We ran optPBE-vdW on C15 LuNi2 (remark: without LO-TO splitting) and found that its highest Γ-point phonon frequency is 275 cm-1.
We ran PBEsol on PbGeSO6 (space group P312) (remark: without LO-TO splitting) and found that its highest Γ-point phonon frequency is 762 cm-1.
When C12H4Br4O2 (space group P21/c) (at 6 GPa) is calculated with rVV10 (remark: without LO-TO splitting), the highest Γ-point phonon frequency is 3155 cm-1.
We ran HISS on V7Ru (space group Im-3m) (remark: without LO-TO splitting) and found that its highest Γ-point phonon frequency is 299 cm-1.
When HfZr7C4O (space group R3m) is calculated with MACE-MPA-0 (machine-learned potential) (remark: without LO-TO splitting), the highest Γ-point phonon frequency is 539 cm-1.
When K2HfRuO6 (space group Fm-3m) is calculated with MACE-MPA-0 (machine-learned potential) (remark: without LO-TO splitting), the highest Γ-point phonon frequency is 791 cm-1.
We ran SevenNet-l3i5 (machine-learned potential) on Cu2HgGeS2Te2 (space group C2) (remark: without LO-TO splitting) and found that its highest Γ-point phonon frequency is 302 cm-1.
We ran PBEsol on YGaO3 (space group Imma) (remark: without LO-TO splitting) and found that its highest Γ-point phonon frequency is 700 cm-1.